* Y8Se3S4 (C2/m): DFT-r2SCAN ħω_p 2.81 eV, rms band velocity at the Fermi level 3.98 ×10⁵ m/s, resistivity–mean free path product (ρλ) 27.6 ×10⁻¹⁶ Ω m², ħω_p,min 2.51 eV, plasma frequency along the direction where it is highest 3.28 eV, ρλ along the most favorable axis 20.4 ×10⁻¹⁶ Ω m²
* MgMn$_{4}$Pd$_{15}$ (P4/mmm, no. 123): DFT-r2SCAN Mn 3d orbital occupancy per atom 5.4, occupied Mn 3d band centre relative to E$_{F}$ -2.95 eV, Pd 4d orbital occupancy per atom 9.4, occupied Pd 4d band centre relative to E$_{F}$ -2.66 eV
* Pd$_{12}$Sn$_{3}$As (P4/mmm, no. 123): DFT-r2SCAN V/N 16 Å^3/atom
* Pb2Br3Cl (P3m1): r²SCAN+rVV10 Pb 6s orbital occupancy per atom 2.0, occupied Pb 6s band center relative to the valence band maximum -6.30 eV, Pb 6p orbital occupancy per atom 1.3, Br 4p orbital occupancy per atom 5.4, occupied Br 4p band center relative to the valence band maximum -1.59 eV, Cl 3p orbital occupancy per atom 5.5
* C$_{14}$H$_{22}$N$_{8}$O$_{12}$ (P-1, no. 2): r²SCAN+rVV10 ⟨q$_{Bader}$⟩(C) 0.23 e, ⟨q$_{Bader}$⟩(H) 0.24 e, ⟨q$_{Bader}$⟩(O) -0.58 e, ⟨q$_{Bader}$⟩(N) -0.18 e
* YbIrGe$_{3}$ (I4mm, no. 107): DFT-r2SCAN ρλ figure of merit along the worst transport axis 23.1 ×10⁻¹⁶ Ω m²
* RhSn2 (Cmce): DFT-r2SCAN stiffness matrix element C$_{44}$ 50.2 GPa, stiffness matrix element C$_{55}$ 50.8 GPa, stiffness matrix element C$_{66}$ 51.5 GPa
* LaTiNbO$_{6}$ (C2, no. 5): DFT-r2SCAN shear modulus G 54.9 GPa, E-modulus 144 GPa, Poisson's ratio 0.31, mass per unit volume 5.27 g/cm3, K 118 GPa, A^U 0.83